Computed values

Formula; Case; Functional; Remark; Result
dimerized Si(100)-(2×1) with one NH2 at the same end of every dimer in the row and one H at the opposite end; etch step (*Si)2(*SiH)Si(NH2) + HF(g) + H2O(g) → (*Si)2SiF(NH2) + *SiH2 + H2O(g) (HF breaking the Si-Si dimer bond, with H2O as the proton's relay), A_cell = 1.18 nm²; RPBE//r²SCAN+rVV10; r2SCAN+rVV10 missed its lab check on barriers; activation barrier (from the adsorbed state) 2.11 eV
α-cristobalite SiO2(101) with 4.9 single silanols per nm²; reaction O-H* + SnCl4 → O-SnCl3* + HCl (first ligand exchange), 1.63 nm² cell; HSE06-D3(BJ)//r²SCAN+rVV10; r2SCAN+rVV10 missed its lab check on barriers; "activation barrier (from the adsorbed state) 0.85 eV; transition-state energy (relative to the separated reactants) 0.16 eV; reverse barrier (from the adsorbed products) 0.38 eV; overall barrier (largest rise from any state to a later one, desorption included) 0.86 eV"